Cs3BAs2 (110) surface (C2/c), film 6.7 angstroms in thickness by r²SCAN+SOC (remark: doubtful: it includes the strain energy of another functional's geometry) => E_surf 0.19 J/m^2
RhPd2In6 (10-10) surface (P-3m1), film 7.8 angstroms in thickness by DFT (r2SCAN) => E_surf 1.01 J/m^2
NbVMn2 (P4/mmm), (110) surface, 4.1 Å film by vdW-DF2 (remark: doubtful: it includes the strain energy of another functional's geometry) => E_surf 2.09 J/m^2
Tl2MnCl2Br4 (101) surface (I4/mmm), film 22.8 angstroms in thickness by DFT (r2SCAN) => E_surf 0.08 J/m^2